Computed values

## Cd-doped wurtzite ZnO with Cd on 25% of cation sites, zero stress, one Zn36Cd12O48 special quasirandom structure (SQS)
r2SCAN+rVV10 results
remark: not checked against measurements
static dielectric tensor component ε_11 = ε_22 at constant strain (3 ∥ c): 9.69
static dielectric constant parallel to c at constant strain, ε_∥^S: 10.57

## gas-phase dissociation In(NEtMe)2⁺ → In(NEtMe) + NEtMe⁺ (rearranged)
ωB97M-V//ωB97X-D3(BJ) results
remark: not checked against measurements; the ion is at best metastable
ΔE_diss(0 K): -0.19 eV

## Si2N2O [No. 36], substitutional B impurity at the Si site paired with the N vacancy, charge 0, atom: B with 1 O at 1.38 Å and 2 N at 1.46 to 1.49 Å, part of the defect
HSE06 ΔSCF on r2SCAN geometries results
remark: such values missed their lab check, which had only other elements
B 1s BE shift referenced to the boron-on-silicon defect with charge -1: 1.14 eV

## HN(CH3)2(ads) → N(CH3)2(ads) + H(ads) on NiSi(111) with mixed Ni/Si termination
optB88-vdW//rev-vdW-DF2 results
remark: not checked against measurements
surface reaction energy ΔE, each adsorbate in its own cell: -0.38 eV

## 4-formula-unit perovskite SrTiO3 cell containing 2 H in interstitial positions and 1 vacant Sr site, minimum-energy configuration among those sampled, fully optimized, Cm symmetry, a ≤ b ≤ c in pseudocubic notation
PBEsol results
remark: not checked against measurements; the cell is polar, so this may be a frozen ferroelectric's response; omits the quantum motion that keeps real SrTiO3 non-polar; includes local shifts around the defects
ionic polarisation using formal charges: 22.3 μC cm⁻²

## 4H-SiC [P63mc], vacancy of C, on the quasi-cubic site of C, net spin 1 μB at charge +1 and 0 μB at charge 0, in a metastable form at charge 0
DD-r2SCAN results
remark: a lower electronic state was found; from an extrapolated curve; such barriers missed their lab check, and real ones can be far lower
height of the crossing point above the initial-state minimum in the configuration coordinate diagram, electron capture at q = +1: 0.36 eV

## h-BN-like GaN with 16.7% Y substitution on the cation sublattice, layers constrained to be planar, wz (0001) in-plane lattice, ε_∥ = -3%, 1 SQS, Ga40Y8N48
r2SCAN+rVV10 results
remark: not checked against measurements
energy above the wurtzite film: 550.8 meV per formula unit

## pre-reactive complex in the gas-phase reaction of ScCl3 with HN(CH3)2 forming Sc(N(CH3)2)Cl2 and HCl, spin singlet
r2SCAN-D4//ωB97X-D3(BJ) results
remark: not checked against measurements
enthalpy at 298 K with respect to the infinitely separated reactants: -172.4 kJ mol⁻¹